Compound  System  Functional  Remark  Result
In-Ga-O in the amorphous phase (In:Ga at. ratio 3:1)  O vacancy (charge +1; the missing O was bonded to 2 In and 1 Ga; nearest metals Ga at 1.7 Å, In at 2.3 Å, In at 2.4 Å, In at 3.1 Å and Ga at 3.5 Å)  r²SCAN  not checked against measurements; a learned potential made the glass; this form is never the stable one in HSE06  In, Ga and H hyperfine-induced ESR width (SD of the full spectrum about its centre) 70.8 mT; residual In, Ga and H hyperfine-induced ESR width without the dominant nucleus (SD of the full spectrum about its centre) 17.3 mT; participation ratio (PR) of the spin density as a fraction of a roughly 180-atom cell 0.039
amorphous mixed oxide of indium, gallium and zinc in the atomic proportions 2:3:1  O vacancy with one H 4.0 Å away (charge 0; as H on metal; the missing O was bonded to 2 In and 2 Ga; the metals nearest to the vacant site are In at 1.7 Å, Zn at 1.8 Å, Ga at 2.2 Å, Ga at 3.2 Å and Ga at 3.6 Å)  HSE06 on r²SCAN geometries  not checked against measurements; a learned potential made the glass; it may ionize in a larger cell; this form is never the stable one in HSE06  In, Ga and H hyperfine-induced ESR width (SD of the full spectrum about its centre) 190.0 mT; residual In, Ga and H hyperfine-induced ESR width without the dominant nucleus (SD of the full spectrum about its centre) 28.3 mT; participation ratio (PR) of the spin density as a fraction of a roughly 170-atom cell 0.046
amorphous mixed oxide of indium, gallium and zinc in the atomic proportions 10:1:1  O vacancy holding one H (charge 0; as H on metal; the missing O was bonded to 2 In and 1 Ga; nearest metals In at 2.1 Å, Ga at 2.2 Å, In at 2.4 Å, Zn at 3.8 Å and In at 3.9 Å)  LAK on r²SCAN geometries  not checked against measurements; a learned potential made the glass; it may ionize in a larger cell; this form is never the stable one in HSE06  In, Ga and H hyperfine-induced ESR width (SD of the full spectrum about its centre) 544.3 mT; residual In, Ga and H hyperfine-induced ESR width without the dominant nucleus (SD of the full spectrum about its centre) 17.9 mT; participation ratio (PR) of the spin density as a fraction of a roughly 180-atom cell 0.033
amorphous mixed oxide of indium, gallium and zinc in the atomic proportions 1:3:6  O vacancy holding one H (charge 0; as H on metal; the missing O was bonded to 4 Zn; nearest metals Zn at 1.8 Å, Zn at 2.2 Å, Zn at 2.8 Å, Zn at 2.9 Å and In at 3.4 Å)  HSE06 on r²SCAN geometries  not checked against measurements; a learned potential made the glass; it may ionize in a larger cell; this form is never the stable one in HSE06  In, Ga and H hyperfine-induced ESR width (SD of the full spectrum about its centre) 719.4 mT; residual In, Ga and H hyperfine-induced ESR width without the dominant nucleus (SD of the full spectrum about its centre) 6.9 mT; participation ratio (PR) of the spin density as a fraction of a roughly 150-atom cell 0.027
Ga-Zn-O in the amorphous phase (Ga:Zn at. ratio 1:5)  O vacancy holding one H (charge 0; as H on metal; the missing O was bonded to 2 Ga and 1 Zn; nearest metals Ga at 1.8 Å, Ga at 1.8 Å, Zn at 1.9 Å, Zn at 3.3 Å and Zn at 3.4 Å)  HSE06 on r²SCAN geometries  not checked against measurements; a learned potential made the glass; it may ionize in a larger cell; this form is never the stable one in HSE06  In, Ga and H hyperfine-induced ESR width (SD of the full spectrum about its centre) 122.8 mT; residual In, Ga and H hyperfine-induced ESR width without the dominant nucleus (SD of the full spectrum about its centre) 2.6 mT; participation ratio (PR) of the spin density as a fraction of a roughly 150-atom cell 0.027
amorphous mixed oxide of indium, gallium and zinc in the atomic proportions 5:1:6  O vacancy with one H 4.0 Å away (charge 0; as H on metal; the missing O was bonded to 4 Zn; the metals nearest to the vacant site are Zn at 1.7 Å, Zn at 1.9 Å, Zn at 2.0 Å, In at 2.5 Å and Zn at 3.2 Å)  LAK on r²SCAN geometries  not checked against measurements; a learned potential made the glass; it may ionize in a larger cell; this form is never the stable one in HSE06  In, Ga and H hyperfine-induced ESR width (SD of the full spectrum about its centre) 17.2 mT; residual In, Ga and H hyperfine-induced ESR width without the dominant nucleus (SD of the full spectrum about its centre) 13.6 mT; participation ratio (PR) of the spin density as a fraction of a roughly 160-atom cell 0.077
Ga-Zn-O in the amorphous phase (Ga:Zn at. ratio 2:1)  O vacancy (charge +1; the missing O was bonded to 2 Ga and 1 Zn; nearest metals Ga at 1.7 Å, Ga at 1.8 Å, Zn at 2.1 Å, Zn at 3.1 Å and Ga at 3.3 Å)  r²SCAN  not checked against measurements; a learned potential made the glass; this form is never the stable one in HSE06  In, Ga and H hyperfine-induced ESR width (SD of the full spectrum about its centre) 68.8 mT; residual In, Ga and H hyperfine-induced ESR width without the dominant nucleus (SD of the full spectrum about its centre) 20.0 mT; participation ratio (PR) of the spin density as a fraction of a roughly 170-atom cell 0.043
amorphous mixed oxide of indium, gallium and zinc in the atomic proportions 3:2:1  O vacancy with one H 3.1 Å away (charge 0; as H on metal; the missing O was bonded to 2 In and 2 Ga; the metals nearest to the vacant site are Zn at 2.2 Å, In at 2.2 Å, In at 2.3 Å, In at 2.5 Å and Ga at 3.6 Å)  r²SCAN  not checked against measurements; a learned potential made the glass; it may ionize in a larger cell; this form is never the stable one in HSE06  In, Ga and H hyperfine-induced ESR width (SD of the full spectrum about its centre) 339.0 mT; residual In, Ga and H hyperfine-induced ESR width without the dominant nucleus (SD of the full spectrum about its centre) 58.4 mT; participation ratio (PR) of the spin density as a fraction of a roughly 170-atom cell 0.074